First-principles data

the transition state in the aqueous cleavage of the In-N bond of In(OH)F(H2O)-NHIn(OH)2(H2O) (a cluster model of InN) by acid hydrolysis with H3O⁺, 3 further explicit waters, etchant at 1 mol/L, hydrolysis; at this point: In-N breaks and H transfer by B3LYP-D4/C-PCM => In-N distance (bond to the leaving group) 3.015 Å, magnitude of the imaginary frequency 149 cm-1
intermediate in the aqueous cleavage of the In-N bond of In(NH2)2(NH3)-NHIn(NH2)2(NH3) (a cluster model of InN) by H2O2 (keeping its O-O bond), 3 further explicit waters, etchant at 1 mol/L, a path on which the metal first binds the new group; at this point: with the bond whole and a new group other than water on the metal by B3LYP-D4/C-PCM => In-N distance (bond to the leaving group) 2.243 Å